Calculated properties

Formula & Theory & Remark & Schottky barrier height for electrons [eV] & Schottky barrier height for holes [eV] \\
\hline
monolayer HfS2 on Mo(100) & r2SCAN+rVV10 with HSE06 band edges & the sheet didn't stay whole; this method failed a lab check: a barrier's change between two contacts, against spectra & 0.429 & 1.624 \\
AlGaAs2(001) contacted by bismuth & r2SCAN with HSE06 band edges & this method failed a lab check: a barrier's change between two contacts on one III–V crystal; this method failed a lab check: a barrier's change between two nitrides or other such compounds on Si or Ge & 0.76 & 0.98 \\